First-principles data

When a complex of S on the N site and Zr on the Al site (S_N–Zr_Al) in 2H-AlN (charge -1, spin 1/2, about C1 symmetry, nucleus: N with 3 Al at 1.81 to 1.86 Å and 1 Zr at 2.13 Å, 2.13 Å from the atom with the most spin) is calculated with r2SCAN on HSE06 geometries (remark: the ground state is unsure; in a test radical the isotropic part was over 25% off the all-electron value), the isotropic ¹⁴N hyperfine coupling a is 1.73 MHz and the axial ¹⁴N hyperfine coupling b (A∥ = a + 2b) is 2.05 MHz.